DFT results

SrAu2In in P63/mmc was studied in MACE-MPA-0 (machine-learned potential), where its bulk modulus B_0 equals 45 GPa.